Computed values

formula  space group  theory  maximum ρλ over the transport axes [×10⁻¹⁶ Ω m²]
hexagonal EuTl2  No. 194  r²SCAN  82.7